First-principles data

orthorhombic Ac2(CN2)NCl (#65) by r²SCAN => electronic band gap at the r2SCAN level without SOC 1.98 eV
monoclinic C9H8N2 (#7) by r²SCAN => electronic band gap at the r2SCAN level without SOC 3.37 eV